DFT results

## BaSrCa2Se4 in P2/m
r2SCAN + SOC results
VB split-off energy: 0.40 eV
valence-band spin-splitting energy: 0.00 meV
valence-band spin-splitting strength α_v: 0.00 eV Å
spin splitting Δ_CB: 0.00 meV
conduction band spin splitting parameter α_c: 0.00 eV Å

## HfCs2Cl8 in C2/m
r2SCAN+rVV10 results
electron effective mass: 1.70 m_0

## Pd2Ni3CuTe8 in R3m
r²SCAN results
net spin moment: 0.0 Bohr magnetons per atom

## SrPdSbO6 in P312
r²SCAN results
shear modulus: 36.8 GPa
Young's modulus (Y): 98.3 GPa
Poisson's ratio ν: 0.34
D_calc: 5.33 g/cc
bulk modulus of elasticity: 92.0 GPa
universal elastic anisotropy index: 1.4

## In2ZnIr3 in P4/mmm, 193Ir Mössbauer spectrum
r²SCAN results
mean IS (vs. metallic Ir): -1.53 mm/s

## CuPdTi in I4mm
r²SCAN results
CIELAB lightness: 73
a*: 4
b*: -4
CIELAB chroma C*: 5

## Zn3SeS2 in Cc
r²SCAN results
average net Bader charge per Zn atom: 0.92 e
average net Bader charge per Se atom: -0.84 e
average net Bader charge per S atom: -0.96 e

## Zn3PdSr in Cmcm
r²SCAN results
spectral extent of optical hyperbolicity: 0.00 eV
average interband dielectric loss factor ε″ over the 800–2500 nm band: 42

## SnPt3 in P63/mmc
r²SCAN results
bare conduction-electron plasma energy E_p: 4.70 eV
unscreened plasma energy (minimum over polarisation directions): 3.27 eV
lowest bulk plasmon energy: 21.57 eV
solar absorptance of an opaque sample: 41 %
light transmittance τ_v of a 10 nm layer: 19 %
spectral extent of optical hyperbolicity: 0.00 eV

## VPt6Sn in P4/mmm
r²SCAN results
atomic volume: 16 Å³ per atom

## Ti2FeAu in P4/mmm
r2SCAN + SOC results
MCA constant: 0.68 MJ/m³
anisotropy energy E_ani: 0.26 meV per magnetic atom

## Zn8PtRh2 in Immm
r²SCAN results
real part of the dielectric function at 633 nm: -3.7
imaginary part of the dielectric function at 633 nm: 17

## C2H4CdCl2N4 in P21/c
r2SCAN+rVV10 shifted to the HSE06 gap results
refractive index at 589 nm normal to the bc plane: 1.68
refractive index for 589 nm light polarised parallel to the b-axis: 1.78
refractive index along the c axis at 589 nm: 1.99

## Pd3NaH2 in Cmmm
r²SCAN results
magnitude of the H quadrupole coupling constant: 0.012 MHz
highest NQR transition frequency for H: 0.010 MHz

## Na2CeTiCl8 in P2/m
r2SCAN+U+rVV10 results
spacing between the uppermost valence band and the next one of like spin: 1.17 eV
energy spacing ΔE between the α- and β-spin valence-band tops: 2.53 eV

## Au3PdCa4 in I4/mmm
r²SCAN results
atomic volume: 23 Å³ per atom